First-principles data

| Crystal | Symmetry | System | Method | Remark | Result |
|---|---|---|---|---|---|
| β-ZrF4(100) slab | - | ligand transfer F* + AlH(CH3)2 → H* + AlF(CH3)2, which hands H to a top Zr atom (originally bonded to 6 F), 1.54 nm² surface cell | transition-state theory on r2SCAN+rVV10 | this method missed its lab check on barriers; a higher saddle may lie on the way; a lower path may exist; the products lie above the transition state | base-10 logarithm of the forward rate constant in s⁻¹ at 150 °C, with the adsorbed state as the initial state 5.5; base-10 logarithm of the forward rate constant in s⁻¹ at 250 °C, with the adsorbed state as the initial state 6.8; base-10 logarithm of the forward rate constant in s⁻¹ at 350 °C, with the adsorbed state as the initial state 7.7 |
| ZnTe | - | point defect Mg_i, best-case growth conditions for incorporation, μ_Mg = -0.99 eV with the elemental standard state as zero | r2SCAN+rVV10 with HSE06 band edges | a lower state may be missing; the guest may have taken a host atom's site; not checked against measurements | defect formation energy ΔHD,q (q = 0, EF = EV) 2.35 eV |
| gas-phase reaction BiH2Me → BiH2 + Me | - | - | r2SCAN-D4//PBE0-D3(BJ) | not checked against measurements | bond dissociation enthalpy at 298 K 185.7 kJ mol⁻¹ |
| cubic BAs | F-43m | interstitial Na | DFT-r2SCAN | - | Bader charge on Na for defect charge state q = +1 0.76 e |